First-principles data

Compound & Symmetry & Case & Functional & Remark & Result \\
\hline
interstitial O in amorphous In-Zn oxide (In:Zn = 1:1) & - & mean over sites & HSE06 (relaxed in HSE06) & a learned potential made the glass; not checked against measurements, and a related check on crystals missed; the sites that gave a value needn't be typical & transition level ε(-/0) measured down from the CBM 0.23 eV; transition level ε(-/0) measured from the VBM 1.83 eV \\
TiN(100) (clean surface) & - & reaction MoCl5 → MoCl5* (between the inhibitors) at a full inhibitor layer of 1-hexyne (bound by BuCCH → C6H9* + ½ H2; 5.6 per nm²), 1.78 nm² supercell, gas pressure 10 Pa & transition-state theory on rev-vdW-DF2//r2SCAN+rVV10 & not checked against measurements; from a constrained structure, not a true saddle; the adsorbed precursor is ionized, so this holds only at about one per cell; the inhibitors move aside, over an unknown barrier; the top may be a constrained point on the way into the layer; with estimated vibrations & base-10 logarithm of the unimolecular rate constant from the adsorbed state in s⁻¹ at 400 °C 2.8 \\
wz-CoO(0001) with 5.7 bridging OH nm⁻², as a model of the native oxide on cobalt & - & HfCl4 adsorbed on a full inhibitor layer of acetic acid (bound by AcOH + OH* → C2H3O2* + H2O; 5.7 per nm²), 1.40 nm² supercell, gas pressure 10 Pa & transition-state theory on r2SCAN+rVV10 & not checked against measurements; with estimated vibrations & log10 of the equilibrium fractional coverage by the intact molecule at 250 °C, ignoring reactions -9.2 \\
polar o-Hf$_{0.5}$Zr$_{0.5}$O$_2$ with 6.25% of the cations replaced by Ti & - & biaxially strained (+3%) (111) film, one Hf$_{15}$Zr$_{15}$Ti$_2$O$_{64}$ special quasi-random supercell, monodomain state, direction 1 the long axis and direction 3 the polar axis, with P measured from fluorite & LDA & not checked against measurements; linear only in small strains & elastic stiffness C$_{44}$ 74 GPa; elastic stiffness C$_{55}$ 10 GPa; elastic stiffness C$_{66}$ 91 GPa \\
cerium-doped tetragonal-phase Hf$_{0.5}$Zr$_{0.5}$O$_2$ (P42/nmc), doping level 6.25% of cation sites & - & lattice-matched to the polar phase's (111) plane under -1% biaxial strain, own minimum-energy orientation, cation disorder from a single Hf$_{15}$Zr$_{15}$Ce$_2$O$_{64}$ SQS & r2SCAN+rVV10 & - & cell volume divided by the number of cation sites 33.57 Å³; in-plane film stress, averaged over the two in-plane directions (tensile > 0) -1.5 GPa \\
β-Si3N4(0001) with 6.0 NH2 and 6.0 NH per nm² & - & band of the scissor of NH2 bonded to Si (3 modes per cell) at the reacting site after the step N-H* + Hf(MeCp)2Me(OMe) → N-Hf(MeCp)2(OMe)* + CH4, 1.5 nm² cell & PBEsol & such values missed their lab check in r2SCAN+rVV10; the product may have lower forms & intensity-weighted mean harmonic frequency 1436 cm-1 \\
periclase (magnesium monoxide) & - & $\mathrm{C_{O}}$ defect, charge +2, spin 1, about C2v symmetry, nucleus: O with 1 C at 1.39 Å and 4 Mg at 1.96 to 2.38 Å, 1.39 Å from the atom with the most spin & DD-PBE0 on HSE06 geometries & this charge is never the stable one & a$_{iso}$(¹⁷O) -16.4 MHz; anisotropic ¹⁷O hyperfine coupling constant b (A∥ = a + 2b) 11.2 MHz; ¹⁷O NQCC -8.18 MHz; net unpaired spin inside the atomic Voronoi polyhedron 0.250 electrons \\
amorphous In$_2$O$_3$ & - & In atom (bonded to 5 O at 2.08 to 2.22 Å), defect-free quenched configuration #1 & r2SCAN & such values missed their lab check, which had only other elements; a learned potential made the glass & indium-115 quadrupolar coupling C_Q 241 MHz; EFG tensor asymmetry 0.44 \\
(2×1) Si(100) with H on every dimer atom, one each & - & etch step (*Si)2(*SiH)SiH + HF(g) → (*Si)2(*SiH)SiF + H2(g) (HF replacing H), surface area of 1.18 nm² per cell & RPBE//r2SCAN+rVV10 & not checked against measurements & adsorption energy E$_{ads}$ prior to reaction, with negative values for exothermic adsorption 0.04 eV; net reaction energy including product desorption, relative to the separated reactants -0.85 eV; final-state energy before desorption, relative to the separated reactants -0.83 eV; E$_{des}$(product) -0.03 eV \\
the first transition state in the aqueous cleavage of the Si-N bond of Si(NHSiH3)2F-NHSiH3 (a cluster model of silicon nitride) by water (helped by NH3) & - & 3 further explicit waters, etchant at 1 mol/L, associative path; at this point: Si-O forms and H transfer & B3LYP-D4/C-PCM & - & distance between the central Si and the leaving N 1.710 Å; imaginary-mode frequency ν$_i$ (magnitude) 68 cm-1; internuclear distance of the nascent Si–O bond 2.562 Å; entering group–reaction centre–leaving group angle 79 ° \\
Nb$_7$B$_6$C$_3$ & Cmmm & after r2SCAN structural relaxation, unit cell with a < c < b & r2SCAN with spin–orbit coupling + Boltzmann transport with a constant mean free path & the same calculation in r2SCAN missed its lab check; so anisotropic that a polycrystal's value can lie far from the mean & 1/(e·abs(mean R$_H$)) at 295 K 1.17 ×10²² cm⁻³; carrier Hall mobility normalised to a mean free path of 1 nm at 295 K 2.12 cm² V⁻¹ s⁻¹ \\
bare Ru(0001) surface & - & reaction Hf(NEtMe)4 → Hf(NEtMe)3* + NEtMe* (Hf(NEtMe)4 = tetrakis(ethylmethylamido)hafnium) at a full inhibitor layer of bis(dimethylamino)dimethylsilane (bound by SiMe2(NMe2)2 → SiC6H17N2* + ½ H2; 1.9 per nm²), less one molecule per cell,, 1.57 nm² supercell, gas pressure 10 Pa & transition-state theory on r2SCAN+rVV10 & not checked against measurements; an unconfirmed saddle; the product can fall back, so it assumes a further step that takes 1 s; with estimated vibrations & base-10 logarithm of the per-site net rate in s⁻¹ at 150 °C, assuming no competing reactions -7.5; base-10 logarithm of the per-site net rate in s⁻¹ at 250 °C, assuming no competing reactions -9.9; base-10 logarithm of the per-site net rate in s⁻¹ at 350 °C, assuming no competing reactions -11.6 \\
polar Pca2₁ HfO$_2$ containing Al on 6.25% of cation sites together with compensating O-site vacancies on 1.56% of O sites & - & lattice-matched to the polar phase's (001) plane under +3% biaxial strain, own minimum-energy orientation, cation disorder from a single Hf$_{30}$Al$_2$O$_{63}$ SQS & r2SCAN+rVV10 & - & ECN of Al 5.1; mean interatomic distance from Al to its bonded neighbors 1.912 Å; ECN of Hf 6.3; mean interatomic distance from Hf to its bonded neighbors 2.124 Å; ECN of O 3.1; mean interatomic distance from O to its bonded neighbors 2.109 Å \\
wurtzite GaN with 50% Er on the cation sublattice & - & fully relaxed, single Ga$_{24}$Er$_{24}$N$_{48}$ SQS, single domain & PBEsol & not checked against measurements & elastic stiffness C$_{11}$ 182 GPa; elastic stiffness C$_{12}$ 116 GPa; elastic stiffness C$_{13}$ 114 GPa; elastic stiffness C$_{33}$ 157 GPa; elastic stiffness C$_{44}$ 63 GPa \\
monoclinic hafnium(IV) oxide & - & $\mathrm{S_{O}}$ defect, O site, CN = 3 (Hf), d$_{avg}$ = 2.08 Å, M = 0 μB (q = +6), 1 μB (q = +5), metastable at q = +6 & HSE06 & it has rearranged away from the named sites; the same atoms are lower as another defect; one charge is never the lowest (negative U); an unsure charge correction; such energies were too low in their lab check & E$_{em}$ for electron capture at q = +6 (vertical, if radiative) 1.99 eV \\
aqueous In-Sb scission with H$_3$PO$_4$ as the etching species (In(OH)$_2$(H$_2$O)-SbH$_2$ cluster for InSb) & - & 3 additional explicit H₂O, etchant at 1 mol L⁻¹, path starting with binding of the new group at the metal center & ωB97M-V/SMD//B3LYP-D4 & this method missed its lab check; includes the metal's uptake of water; the metal may hold too few waters & electronic energy of the product complex relative to the isolated reactants -59.6 kJ mol⁻¹ \\
gas-phase dissociative ionization e⁻ + InCl3(NCMe) → InCl2(NCMe)⁺ + Cl + 2 e⁻ & - & NCMe: acetonitrile & r2SCAN-D4//ωB97X-D3(BJ) & not checked against measurements & minimum energy thermochemically required for the reaction at 0 K 10.65 eV \\
one Ni atom on free-standing pristine monolayer 1H-MoTe2 & - & where it lands, in a periodic sheet of 63 atoms & r2SCAN+rVV10 & - & highest occupied level relative to vacuum on the atom side -5.00 eV; LUMO energy relative to the vacuum level on the atom's side -4.01 eV \\
freestanding Al$_2$O$_3$ thin film with (001) surfaces and 6 cation layers derived from the bulk θ structure (C2/m) & - & 11.8 × 2.9 × 5.6 Å cell setting, 2×1 lateral supercell, uptake of 3 H$_2$O per 34 Å² of each surface & PBEsol on r2SCAN+rVV10 geometries & not checked against measurements & E$_{rel}$ (refs. bulk R-3c α phase and free H$_2$O, 0 K) -0.2 meV per cation; energy of the crystal that it was cut from relative to the bulk α (corundum, R-3c) phase 94.7 meV per cation \\
the aqueous cleavage of the Zr-N bond of Zr(OH)3-NH2 (a cluster model of the oxidised surface of a nitride of Zr) by HCl & - & 3 further explicit waters, etchant at 1 mol/L, its parts already together, a path on which the metal first binds the new group & ωB97M-V/SMD//B3LYP-D4 & this method missed its lab check; includes the metal's uptake of water; the metal may hold too few waters & reactant complex (RC) electronic energy relative to infinitely separated reactants -194.5 kJ mol⁻¹; electronic energy of the first transition state (Zr-Cl bond formation) relative to the separated reactants -168.1 kJ mol⁻¹; ΔE$_{el}$ of the intermediate vs. separated reactants (scissile bond intact, new non-aqua ligand on the metal) -195.6 kJ mol⁻¹; E$_{el}$(TS2, Zr–N cleavage) − E$_{el}$(separated reactants) -140.8 kJ mol⁻¹; electronic energy of the product complex relative to the isolated reactants -190.1 kJ mol⁻¹ \\
CuAu-ordered GaAlAs$_2$ & P-4m2 & $\mathrm{Li_{Ga}}$ defect, atomically ordered alloy & HSE06 & may be too deep & transition level ε(-/0) measured from the VBM 0.25 eV; transition level ε(-/0) measured down from the CBM 1.60 eV; transition level ε(2-/-) measured from the VBM 0.49 eV; transition level ε(2-/-) measured down from the CBM 1.36 eV \\
H out-diffusion at the Cu(111) surface & - & from the preferred subsurface site in the top 2.15 Å to the preferred adsorption site, at 2.0 H atoms per nm², without tunneling & r2SCAN+rVV10 + harmonic transition-state theory on rescaled rev-vdW-DF2 geometries and vibrations & - & lg(k/s⁻¹) at 200 °C 12.0; lg(k/s⁻¹) at 300 °C 12.2; lg(k/s⁻¹) at 400 °C 12.3 \\
aqueous species Ni(NH$_2$O)(H$_2$O)$_5$⁺ & - & octahedral, triplet, ligand bound by 1 amine N; ligand, in any protonation state: hydroxylamine & ωB97M-V/SMD//B3LYP-D4 with no outer waters & - & Ni-N(amine) bond order (Wiberg) 0.27; min. Ni–O(aqua) Wiberg bond order (WBO) 0.15; largest Ni–water Wiberg bond order 0.16 \\
AlN & P63mc & ordered alloy with Sc on 1 of 8 Al sites, wurtzite structure, neutral Al7ScN8 cell of symmetry P3m1 & r2SCAN & - & average lattice parameter a referred to the host unit cell 3.161 Å; c$_{avg}$ (host-cell basis) 5.008 Å; (V$_{alloy}$ − V$_{host}$) per Sc atom 7.2 Å³ \\
O3 adsorbed on bare monoclinic ZrO2(-111) & - & coverage 0.75 per nm², intact & RPBE-D3//r2SCAN+rVV10 & - & adsorption energy, defined as E(adsorbate/surface) − E(surface) − E(free adsorbate) -0.24 eV \\
reaction SiH2OC(CH3)(CHC(CH3)(O))* → acac* + SiH2* on Sc/Si-terminated ScSi(010) (axes c < a < b) & - & acac: acetylacetonate & r2SCAN+rVV10//rev-vdW-DF2 & not checked against measurements; the program warned about an electronic state & reaction energy E$_{rxn}$, non-interacting separate adsorbates -0.54 eV \\
α-cristobalite SiO2(101) with 4.9 single silanols per nm² & - & etch step (*O)3Sn(OH) + HF(g) + H2O(g) → (*O)3SnF + H2O(g) + H2O(g) (HF replacing OH, with H2O as the proton's relay; Sn in place of the reacting Si atom), 1.63 nm² cell & HSE06-D3(BJ)//r2SCAN+rVV10 with a ωB97M-V cluster correction & not checked against measurements; a lower adsorbed state, with the proton already passed, may exist & E(slab with both reactants co-adsorbed) − E(slab) − ΣE(isolated molecules) -1.53 eV \\
2×1-reconstructed Si$_{0.5}$Ge$_{0.5}$(100) surface, one H per dimer atom, after 0.8 H per square nanometre are replaced by I & - & surface area of 1.23 nm² per cell & r2SCAN+rVV10 & one random arrangement of the alloy & mean net atomic charge (Bader) before modification, surface Ge that gains 1 added I neighbours 0.24 e; post-modification mean Bader charge of surface Ge bound to 1 added I 0.17 e; mean length of the intact back bonds to Ge, Si before the modification (surface Ge bonded to 1 I of the added atoms) 2.446 Å; mean length of the intact back bonds to Ge, Si after the modification (surface Ge bonded to 1 I of the added atoms) 2.450 Å \\
saddle point of the gas-phase MoOCl$_4$ + C$_6$H$_5$OH → MoO(OC$_6$H$_5$)Cl$_3$ + HCl reaction & - & singlet path; second reactant: a molecular model of a phenolic hydroxyl; surface modeled: an oxidised carbon mask, or a resist & ωB97X-D3(BJ) & - & breaking molybdenum–chlorine bond distance 2.79 Å; MBO(Mo–Cl) for the breaking bond 0.49; breaking hydrogen–oxygen bond distance 1.26 Å; MBO(H–O) for the breaking bond 0.35; distance between the Mo and O atoms of the bond being made 2.05 Å; MBO(Mo···O) for the bond being formed 0.59 \\
tetragonal P42/nmc HfO$_2$ with Al and Ta substituting 6.25% and 6.25% of the cations, respectively & - & lattice-matched to the polar phase's (001) plane under 0% biaxial strain, own minimum-energy orientation, cation disorder from a single Hf$_{28}$Al$_2$Ta$_2$O$_{64}$ SQS & LDA & not checked against measurements; the tetragonal cell is distorted, and is tetragonal only on average & computed band gap (counting any defect levels) 3.75 eV \\
α-titanium & P6$_3$/mmc & $\mathrm{Sn_{Ti}}$-$\mathrm{V_{Ti}}$ associate, lowest-energy state along the hop path & PBEsol & a rival form or path lies close; this method missed its lab check & lowest eigenvalue of the elastic dipole tensor (positive for lattice expansion) -3.7 eV; P$_2$, elastic dipole tensor eigenvalue with P$_1$ ≤ P$_2$ ≤ P$_3$ (positive for expansion) -1.6 eV; elastic dipole tensor, max. principal value (> 0 for expansion) -1.1 eV \\
reaction CF$_2$(g) + e⁻ → CF⁺(g) + F(g) + 2e⁻ & - & - & ωB97M-V//ωB97X-D3(BJ) & - & minimum energy thermochemically required for the reaction at 0 K 14.47 eV \\